{"formula": "H-covered Si(100)-p(2×1) with all dimers doubly occupied (one H per dimer Si)", "case": "C atom (in C7H10Ru; bonded to 3 H and C) of the adsorbed product of the step Si-H* + Ru(EtCp)(dmpd) → Si-Ru(EtCp)* + Hdmpd (dmpd = 2,4-dimethylpentadienyl), coverage 0.85 per nm²", "xc": "PBEsol ΔSCF on r2SCAN+rVV10 geometries", "remark": "its lab check passed, but had no case like this; the product may have lower forms", "C 1s XPS peak position on a binding-energy scale zeroed at the adsorbate-free surface's vacuum level and calibrated with one measured line [eV]": 289.63}
{"formula": "(101) face of alpha-cristobalite SiO2 carrying 4.9 hydroxyls per square nanometre as single silanols", "case": "C atom (in C12H34N4Zr; bonded to 3 H and C; C-C 1.53 Å; one of 3 alike) of reacted Zr(NEtMe)4 (turned into C12H34N4Zr (with H2 from the slab, on O)), coverage 0.61 per nm²", "xc": "HSE06 ΔSCF on r2SCAN+rVV10 geometries", "remark": "its lab check passed, but had no case like this; other products may be lower", "C 1s XPS peak position on a binding-energy scale zeroed at the adsorbate-free surface's vacuum level and calibrated with one measured line [eV]": 291.10}
{"formula": "clean (-111)-oriented monoclinic HfO2 surface", "case": "C atom (bonded to 3 H and Ga; C-Ga 1.96 Å) of intact adsorbed GaMe3, coverage 0.76 per nm²", "xc": "r2SCAN ΔSCF on r2SCAN+rVV10 geometries", "remark": "its lab check passed, but had no case like this", "C 1s XPS peak position on a binding-energy scale zeroed at the adsorbate-free surface's vacuum level and calibrated with one measured line [eV]": 288.36}
{"formula": "bare TiN(100)", "case": "C atom (bonded to H, O and C, and to Ti of the surface) of intact adsorbed benzaldehyde, coverage 0.86 per nm²", "xc": "r2SCAN ΔSCF on r2SCAN+rVV10 geometries", "remark": "its lab check passed, but had no case like this", "C 1s binding energy (referenced to the Fermi level, calibrated to one measured line) [eV]": 285.31}
{"formula": "clean RuAl(110)", "case": "C atom (bonded to H, C and N, and to Ru of the surface) of intact adsorbed pyridine, coverage 1.00 per nm²", "xc": "r2SCAN ΔSCF on r2SCAN+rVV10 geometries", "remark": "its lab check passed, but had no case like this", "C 1s binding energy (referenced to the Fermi level, calibrated to one measured line) [eV]": 284.92}
{"formula": "(2×2)-O_hcp/Ru(0001) at θ_O = 0.25", "case": "C atom (in CO; bonded to O, and to Ru of the surface) of reacted COS (split into CO (on Ru) and S (on Ru)), coverage 0.99 per nm²", "xc": "RPBE ΔSCF on r2SCAN+rVV10 geometries", "remark": "its lab check passed, but had no case like this; other products may be lower", "C 1s binding energy (referenced to the Fermi level, calibrated to one measured line) [eV]": 285.44}
{"formula": "Si0.5Ge0.5(100)-p(2×2) (clean, asymmetric-dimer model)", "case": "C atom (in C2H6N; bonded to 3 H and N; one of 2 alike) of reacted SiMe2(NMe2)2 (split into C4H12NSi (on Ge and Si) and C2H6N (on Si)), coverage 0.82 per nm²", "xc": "HSE06 ΔSCF on r2SCAN+rVV10 geometries", "remark": "its lab check passed, but had no case like this; one random arrangement of the alloy; other products may be lower", "C 1s XPS peak position on a binding-energy scale zeroed at the adsorbate-free surface's vacuum level and calibrated with one measured line [eV]": 290.33}
{"formula": "bare (110)-oriented molybdenum surface", "case": "C atom (bonded to 3 H and C) of intact adsorbed EtOH, coverage 0.89 per nm²", "xc": "RPBE ΔSCF on r2SCAN+rVV10 geometries", "C 1s binding energy (referenced to the Fermi level, calibrated to one measured line) [eV]": 285.65}
{"formula": "bare (110)-oriented tungsten surface", "case": "C atom (bonded to O and 2 C, and to 2 W of the surface) of intact adsorbed acetylacetone (enol), coverage 0.88 per nm²", "xc": "RPBE ΔSCF on r2SCAN+rVV10 geometries", "remark": "its lab check passed, but had no case like this", "C 1s binding energy (referenced to the Fermi level, calibrated to one measured line) [eV]": 286.26}
{"formula": "bare (111)-oriented copper surface", "case": "C atom (bonded to 2 H, C and S) of intact adsorbed BuSH, coverage 1.14 per nm²", "xc": "RPBE ΔSCF on r2SCAN+rVV10 geometries", "remark": "its lab check passed, but had no case like this", "C 1s binding energy (referenced to the Fermi level, calibrated to one measured line) [eV]": 285.32}
{"formula": "bare Co(0001)", "case": "C atom (in CH3Al; bonded to 3 H and Al) of reacted AlMe2Cl (split into CH3Al (on Co), CH3 (on Co) and Cl (on Co)), coverage 1.19 per nm²", "xc": "r2SCAN ΔSCF on r2SCAN+rVV10 geometries", "remark": "its lab check passed, but had no case like this; other products may be lower; the hole is probably overscreened in this small cell", "C 1s binding energy (referenced to the Fermi level, calibrated to one measured line) [eV]": 283.62}
{"formula": "clean α-Al2O3(0001) surface", "case": "C atom (bonded to H and 2 C) of intact adsorbed thiophene, coverage 0.73 per nm²", "xc": "PBEsol ΔSCF on r2SCAN+rVV10 geometries", "remark": "its lab check passed, but had no case like this", "C 1s XPS peak position on a binding-energy scale zeroed at the adsorbate-free surface's vacuum level and calibrated with one measured line [eV]": 290.58}